Q: What does r2SCAN give for ScTiSnC (P-3m1)?
A: The density of states at the Fermi energy including spin-orbit interaction is 0.53 per eV per atom.

Q: What does r2SCAN give for HfCu3Zn (P21/m)?
A: The density of states at the Fermi energy including spin-orbit interaction is 0.42 per eV per atom and the E_coh (SOC) is 3.98 eV/atom.

Q: What does r2SCAN give for TaFe6P4 (P-6m2)?
A: The density of states at the Fermi energy including spin-orbit interaction is 0.55 per eV per atom and the E_coh (SOC) is 4.80 eV/atom.

Task: estimate the r2SCAN result for Ba2RhPdSn4 (Amm2).
Answer: density of states at the Fermi energy including spin-orbit interaction 0.42 per eV per atom

Task: estimate the r2SCAN result for GdTl (P4/mmm).
Answer: density of states at the Fermi energy including spin-orbit interaction 0.57 per eV per atom

Q: What does r2SCAN give for Mg5Rh2Pt (Pbam)?
A: The density of states at the Fermi energy including spin-orbit interaction is 0.42 per eV per atom and the E_coh (SOC) is 3.54 eV/atom.

Q: What does r2SCAN give for Co3Sb5As (P2/m)?
A: The density of states at the Fermi energy including spin-orbit interaction is 0.29 per eV per atom.

Q: What does r2SCAN give for BaIrAl4 (Pmma)?
A: The density of states at the Fermi energy including spin-orbit interaction is 0.35 per eV per atom.

Task: estimate the r2SCAN+rVV10 result for Sr2Zn2Bi3 (C2/m).
Answer: density of states at the Fermi energy including spin-orbit interaction 0.05 per eV per atom

Task: estimate the r2SCAN+rVV10 result for NiSbTe3 (C2/m).
Answer: density of states at the Fermi energy including spin-orbit interaction 0.54 per eV per atom

Q: What does r2SCAN give for HfAs2 (I4/mcm)?
A: The density of states at the Fermi energy including spin-orbit interaction is 0.14 per eV per atom.

Q: What does r2SCAN give for Ca2Pt4Ge3 (Cmce)?
A: The density of states at the Fermi energy including spin-orbit interaction is 0.43 per eV per atom.

Task: estimate the r2SCAN result for Ba3Sn (P63/m).
Answer: density of states at the Fermi energy including spin-orbit interaction 0.57 per eV per atom

Task: estimate the r2SCAN result for Y3Cu2Sn4 (C2/m).
Answer: density of states at the Fermi energy including spin-orbit interaction 0.39 per eV per atom

Task: estimate the r2SCAN result for SrIrSi (P213).
Answer: density of states at the Fermi energy including spin-orbit interaction 0.69 per eV per atom

Task: estimate the r2SCAN result for NbWIrPt (Pmmm).
Answer: density of states at the Fermi energy including spin-orbit interaction 0.45 per eV per atom and E_coh (SOC) 6.84 eV/atom

Task: estimate the r2SCAN result for ordered W0.5Mo0.5Cr (P4/mmm).
Answer: density of states at the Fermi energy including spin-orbit interaction 0.45 per eV per atom

Q: What does r2SCAN give for ordered Hf0.5Ti0.5Fe (P4/mmm)?
A: The density of states at the Fermi energy including spin-orbit interaction is 0.17 per eV per atom and the E_coh (SOC) is 5.12 eV/atom.

Task: estimate the r2SCAN result for Pt2RhGa (P4/mmm).
Answer: density of states at the Fermi energy including spin-orbit interaction 0.69 per eV per atom

Task: estimate the r2SCAN result for Ta2Nb2Rh (I4/mmm).
Answer: density of states at the Fermi energy including spin-orbit interaction 0.63 per eV per atom and E_coh (SOC) 6.85 eV/atom

Task: estimate the r2SCAN+rVV10 result for Na3Th2PaTe6 (C2/m).
Answer: density of states at the Fermi energy including spin-orbit interaction 0.42 per eV per atom

Q: What does r2SCAN give for Ca5Pt2Sn5 (C2/m)?
A: The density of states at the Fermi energy including spin-orbit interaction is 0.52 per eV per atom.

Q: What does r2SCAN give for In2Ga4Bi (P2/m)?
A: The density of states at the Fermi energy including spin-orbit interaction is 0.40 per eV per atom.

Task: estimate the r2SCAN result for HfCoIrZn (F-43m).
Answer: density of states at the Fermi energy including spin-orbit interaction 0.31 per eV per atom and E_coh (SOC) 5.16 eV/atom